compound  symmetry  system  theory  remark  result
gallium fluoride  Cmcm  electron transport  r²SCAN + SOC  -  Seebeck coefficient at 900 K (doping 1e+18 per cm³) -551 μV/K; Seebeck coefficient at 900 K (doping 1e+19 per cm³) -354 μV/K; Seebeck coefficient at 900 K (doping 1e+20 per cm³) -169 μV/K
BiGa3(BO3)4  R32  holes  r²SCAN + SOC  -  Seebeck coefficient at 900 K (doping 1e+18 per cm³) 756 μV/K; Seebeck coefficient at 900 K (doping 1e+19 per cm³) 558 μV/K; Seebeck coefficient at 900 K (doping 1e+20 per cm³) 359 μV/K; Seebeck coefficient at 900 K (doping 1e+21 per cm³) 164 μV/K
Mg4B6O13  I-43m  electrons  r²SCAN + SOC  -  Seebeck coefficient at 900 K (doping 1e+18 per cm³) -575 μV/K; Seebeck coefficient at 900 K (doping 1e+19 per cm³) -378 μV/K; Seebeck coefficient at 900 K (doping 1e+20 per cm³) -190 μV/K; Seebeck coefficient at 900 K (doping 1e+21 per cm³) -56 μV/K
ZnGa2TeSe3  P1  electrons  HSE06 + SOC  -  Seebeck coefficient at 900 K (doping 1e+18 per cm³) -491 μV/K; Seebeck coefficient at 900 K (doping 1e+19 per cm³) -302 μV/K; Seebeck coefficient at 900 K (doping 1e+20 per cm³) -153 μV/K
SrAl4Sb2O12  I4/m  holes  r²SCAN + SOC  -  Seebeck coefficient at 900 K (doping 1e+18 per cm³) 706 μV/K; Seebeck coefficient at 900 K (doping 1e+19 per cm³) 507 μV/K; Seebeck coefficient at 900 K (doping 1e+20 per cm³) 310 μV/K; Seebeck coefficient at 900 K (doping 1e+21 per cm³) 124 μV/K
lithium nitrate  R-3c  electron transport  HSE06 + SOC  -  Seebeck coefficient at 900 K (doping 1e+18 per cm³) -827 μV/K; Seebeck coefficient at 900 K (doping 1e+19 per cm³) -629 μV/K; Seebeck coefficient at 900 K (doping 1e+20 per cm³) -431 μV/K; Seebeck coefficient at 900 K (doping 1e+21 per cm³) -234 μV/K
Sr4PtO6  R-3c  electron transport  HSE06 + SOC  -  Seebeck coefficient at 900 K (doping 1e+18 per cm³) -828 μV/K; Seebeck coefficient at 900 K (doping 1e+19 per cm³) -630 μV/K; Seebeck coefficient at 900 K (doping 1e+20 per cm³) -432 μV/K; Seebeck coefficient at 900 K (doping 1e+21 per cm³) -231 μV/K
Ba2Ti6O11N2  Cm  electron transport  HSE06 + SOC  -  Seebeck coefficient at 900 K (doping 1e+18 per cm³) -773 μV/K; Seebeck coefficient at 900 K (doping 1e+19 per cm³) -575 μV/K; Seebeck coefficient at 900 K (doping 1e+20 per cm³) -377 μV/K; Seebeck coefficient at 900 K (doping 1e+21 per cm³) -187 μV/K
RbVO2(SeO4)·3H2O  P21  electron transport  r²SCAN + SOC  -  Seebeck coefficient at 900 K (doping 1e+18 per cm³) -798 μV/K; Seebeck coefficient at 900 K (doping 1e+19 per cm³) -599 μV/K; Seebeck coefficient at 900 K (doping 1e+20 per cm³) -400 μV/K; Seebeck coefficient at 900 K (doping 1e+21 per cm³) -196 μV/K
Cu3Au-type Pt3Pb  -  holes  HSE06 + SOC  -  Seebeck coefficient at 900 K (doping 1e+18 per cm³) 15 μV/K; Seebeck coefficient at 900 K (doping 1e+19 per cm³) 16 μV/K; Seebeck coefficient at 900 K (doping 1e+20 per cm³) 22 μV/K; Seebeck coefficient at 900 K (doping 1e+21 per cm³) 69 μV/K
AgNbTeO6  P-31c  electron transport  r²SCAN + SOC  The undoped crystal's own electrons and holes change the coefficient by 10 μV/K or more up to 10¹⁹ per cm³ at 900 K, and the second set's often at heavier doping and lower temperature too. Those values hang on the gap, and on giving electrons and holes the same relaxation time. r2SCAN usually makes a gap too narrow. HSE06 gives these bands a gap of 1.99 eV  Seebeck coefficient at 900 K (doping 1e+18 per cm³) -424 μV/K; Seebeck coefficient at 900 K (doping 1e+19 per cm³) -442 μV/K; Seebeck coefficient at 900 K (doping 1e+20 per cm³) -264 μV/K; Seebeck coefficient at 900 K (doping 1e+21 per cm³) -84 μV/K
tin(IV) pyrophosphate  P-1  holes  r²SCAN + SOC  The holes are so heavy that they may hop rather than move in bands, which the calculation assumes  Seebeck coefficient at 900 K (doping 1e+18 per cm³) 858 μV/K; Seebeck coefficient at 900 K (doping 1e+19 per cm³) 660 μV/K; Seebeck coefficient at 900 K (doping 1e+20 per cm³) 461 μV/K; Seebeck coefficient at 900 K (doping 1e+21 per cm³) 264 μV/K